Simulation summary

a lone Mo adatom on the Pd-alloyed Cu(111) surface, with Pd in 25% of top-layer sites was studied in transition-state theory on RPBE with r2SCAN+rVV10's prefactor (remark: not checked against measurements; the added element's arrangement is assumed; only a scale, as the barrier is under 3 kT), where its hopping rate per path in the easiest direction at 100 °C equals 9.4e+10 s⁻¹, its hopping rate per path in the easiest direction at 250 °C equals 1.9e+11 s⁻¹ and its hopping rate per path in the easiest direction at 400 °C equals 2.8e+11 s⁻¹.
a single Cu adatom on a (1×1) Cu monolayer on Ir(111) was studied in transition-state theory on r2SCAN+rVV10 (remark: not checked against measurements; the added element's arrangement is assumed; only a scale, as the barrier is under 3 kT), where its hopping rate per path in the easiest direction at 250 °C equals 2.2e+11 s⁻¹ and its hopping rate per path in the easiest direction at 400 °C equals 3.8e+11 s⁻¹.
a single ruthenium atom on the (100) face of molybdenum was studied in transition-state theory on PBEsol (remark: the same calculation in r2SCAN+rVV10 missed its lab check on barriers; a lower route may have been missed; a lower site may have been missed), where its hopping rate per path in the easiest direction at 25 °C equals 7.9e-11 s⁻¹, its hopping rate per path in the easiest direction at 100 °C equals 2.5e-06 s⁻¹, its hopping rate per path in the easiest direction at 250 °C equals 0.34 s⁻¹ and its hopping rate per path in the easiest direction at 400 °C equals 230 s⁻¹.
Within transition-state theory on PBEsol, a lone Mo adatom on the Sb-alloyed Ru(0001) surface, with Sb in 25% of top-layer sites (remark: not checked against measurements; the added element's arrangement is assumed) is found to have a hopping rate per path in the easiest direction at 25 °C of 3.8e-09 s⁻¹, a hopping rate per path in the easiest direction at 100 °C of 6e-05 s⁻¹, a hopping rate per path in the easiest direction at 250 °C of 3.7 s⁻¹ and a hopping rate per path in the easiest direction at 400 °C of 1700 s⁻¹.